DFT results

Task: estimate the r2SCAN result for Th(SO4)F2 in C2/c.
Answer: average volume per atom 17 Å³ per atom